1. CSn2Pb [Pmn21, no. 31]: r2SCAN meta-GGA (remark: doubtful: the cell and its end members may not have kept one structure) mixing enthalpy with respect to Pmmn CPb3 and Pmmn CSn3 -15.49 meV per atom